With GFN1-xTB (tight binding), we obtain for ordered InP$_{0.5}$As$_{0.5}$ (P$\bar{4}$m2) (remark: without LO-TO splitting) a highest-frequency Γ mode without LO–TO splitting of 327 cm-1.
With PBEsol, we obtain for Au$_3$CuSn$_4$ (P2/m) ([001] axis strained uniaxially by +1.5%) a cell volume per atom of 21.5 Å³ per atom.